First-principles data

* monoclinic Fe9Ge3O16 (space group C2, No. 5): r²SCAN ρ_calc 5.54 g/cm³, E_coh per atom 5.12 eV/atom, DOS at E_F 0.081 per eV per atom
* cubic KGeBr3 (space group P2_13, No. 198): r²SCAN+rVV10 ρ_calc 3.22 g/cm³, energy above the convex hull of competing phases 36 meV atom⁻¹, E_coh per atom 3.01 eV/atom
* orthorhombic BaSbCl (space group Pnma, No. 62): GGA-PBE ρ_calc 4.43 g/cm³, energy above the convex hull of competing phases 77 meV atom⁻¹, E_coh per atom 3.61 eV/atom
* orthorhombic Sc2Te3 (space group Fddd, No. 70): r²SCAN ρ_calc 5.17 g/cm³, E_coh per atom 4.42 eV/atom; vs measured: Sc2Te3 (hexagonal): density = 5.29 g/cm³ (298 K); Sc2Te3 (phase not stated): cohesive energy = 4.38 eV per atom (heats of formation)
* monoclinic IrRhSb2 (space group P2_1/m, No. 11), NSP calculation: r²SCAN ρ_calc 11.89 g/cm³, E_coh per atom 4.77 eV/atom, DOS at E_F 0.39 per eV per atom
* rhombohedral AgNa2SbI6 (space group R3, No. 146): r²SCAN ρ_calc 4.61 g/cm³, energy above the convex hull of competing phases 30 meV atom⁻¹, E_coh per atom 2.29 eV/atom
* orthorhombic OsMg2H4 (space group Cmcm, No. 63): r²SCAN+rVV10 ρ_calc 5.74 g/cm³, energy above the convex hull of competing phases 3 meV atom⁻¹, E_coh per atom 3.43 eV/atom
* monoclinic Li5O4 (space group C2/m, No. 12): r²SCAN+rVV10 ρ_calc 2.04 g/cm³, energy above the convex hull of competing phases 119 meV atom⁻¹, E_coh per atom 3.76 eV/atom
* tetragonal Ni2UB2C (space group I4/mmm, No. 139): r²SCAN ρ_calc 10.01 g/cm³, energy above the convex hull of competing phases -23 meV atom⁻¹, E_coh per atom 6.23 eV/atom, DOS at E_F 0.79 per eV per atom
* Sc2FeCo3 (space group R-3m): GGA-PBE ρ_calc 6.44 g/cm³, energy above the convex hull of competing phases -7 meV atom⁻¹, E_coh per atom 5.05 eV/atom, DOS at E_F 0.87 per eV per atom
* Cs3Ag3Bi2 (space group R-3m): r²SCAN+rVV10 ρ_calc 6.34 g/cm³, energy above the convex hull of competing phases 10 meV atom⁻¹, E_coh per atom 2.45 eV/atom
* AgTaF6 (space group Fm-3m): r²SCAN ρ_calc 4.05 g/cm³, energy above the convex hull of competing phases 16 meV atom⁻¹, E_coh per atom 4.96 eV/atom